DFT results

alpha-V₂Cu₃O₈ was studied in r2SCAN+U, where its G-modulus equals 34 GPa and its Young's modulus (Y) equals 90 GPa.
The (1-10) surface of NbNOF6 (P-1) was studied in r2SCAN+rVV10 (remark: may be polar), where its surface energy equals 0.54 J m⁻².
Within r2SCAN+U, the (0001) facet of PtMnO₃ (R-3, #148) is found to have a surface energy of 0.67 J m⁻².
Within Boltzmann equation in r2SCAN+U, with Ta's mass set to 69.7, MoTaO₄ (I4₁md, #109) (temperature: 300, mass of: Ta, mass: 69.7) (remark: without scattering by spins) is found to have a κ_ph along b (300 K, Peierls–Boltzmann equation, r²SCAN+U, mass substitution on one element) of 17.64 W/m·K and a κ_L along c at 300 K (r2SCAN+U BTE, modified mass for one element) of 22.98 W/m·K.